GGA-PBEsol gives a neutral vacant Ti site in B4ThTi (Cmmm) (24-atom host supercell, chemical potentials taken from the elemental phases) a formation enthalpy of 4.34 eV.
PBE+D3(BJ) predicts that neutral Te on the Mo site in MoS3TaTe (P3m1) (24-atom host supercell, chemical potentials taken from the elemental phases) has a formation enthalpy of 4.19 eV.
GGA-PBE predicts that a neutral vacant Y site in Al2GaN4Y (P-42m) (32-atom host supercell, chemical potentials taken from the elemental phases) has a formation enthalpy of 7.52 eV.
rev-vdW-DF2 predicts that neutral H in an interstitial position in niobium gallium carbide (P63/mmc) (32-atom host supercell, chemical potentials taken from the elemental phases) (remark: doubtful: it includes the strain energy of another functional's geometry) has a formation enthalpy of 0.45 eV.
DFT-LDA gives a neutral native N interstitial in zinc germanium nitride (R3m) (28-atom host supercell, chemical potentials taken from the elemental phases) (remark: doubtful: it includes the strain energy of another functional's geometry) a formation enthalpy of 2.50 eV.
GGA-PBEsol predicts that a neutral Zn vacancy in Mg2CdZnO4 (P3m1) (32-atom cell, from the pure elements) has a formation enthalpy of 5.81 eV.
PW91 predicts that a neutral Li interstitial in TiO2-II (Pbcn) (24-atom cell, Ti-rich) (remark: doubtful: it includes the strain energy of another functional's geometry) has a formation enthalpy of -0.74 eV.
GGA-PBE gives a neutral vacant H site in monoclinic sodium hydroxide (24-atom host supercell, chemical potentials taken from the elemental phases) (remark: doubtful: it includes the strain energy of another functional's geometry) a formation enthalpy of 2.71 eV.
r2SCAN+D3(BJ) predicts that a neutral S vacancy in a sheet of WMo2S6 (36-atom cell, from the pure elements) has a formation enthalpy of 3.17 eV.
PET-OMat-S (machine-learned potential) predicts that a neutral vacant Mn site in manganese diboride (P6/mmm) (24-atom host supercell, B-rich regime) has a formation enthalpy of 0.33 eV.
GGA-PBE predicts that a neutral native Si interstitial in α-silicon nitride (P31c) (28-atom host supercell, Si-rich regime) has a formation enthalpy of 5.82 eV.
r²SCAN gives neutral Cu in an interstitial position in fluorite ceria (24-atom host supercell, Ce-rich regime) (remark: doubtful: it includes the strain energy of another functional's geometry) a formation enthalpy of 3.09 eV.
GGA-PBEsol predicts that a neutral vacant C site (5-fold site) in C4KLa (C2) (24-atom host supercell, chemical potentials taken from the elemental phases) has a formation enthalpy of 2.34 eV.
GGA-PBEsol gives a neutral vacant In site (6-fold site) in In3Ni2 (P-3m1) (30-atom host supercell, Ni-rich regime) (remark: doubtful) a formation enthalpy of 1.69 eV.
r2SCAN+rVV10 predicts that a neutral vacant Ta site in S2Se2TaW (P3m1) (24-atom host supercell, chemical potentials taken from the elemental phases) has a formation enthalpy of 4.57 eV.
DFT-LDA gives a neutral vacant Si site (4-fold site) in ordered Ge0.5SiSn0.5C (P3m1) (24-atom host supercell, chemical potentials taken from the elemental phases) (remark: doubtful: it includes the strain energy of another functional's geometry) a formation enthalpy of 1.45 eV.